Compound, Space group, System, Method, Remark, Calculated band gap [eV]
Ag1 Ca1 Pd1 Zn1, R3m, -, HSE06, -, 0.00
NiSiO3, C2/c, "(001) surface, 7.3 Å film", HSE06, "doubtful: the cells may differ in a second way, such as a distortion that only some of them made, so their differences needn't come from the stated change", 3.48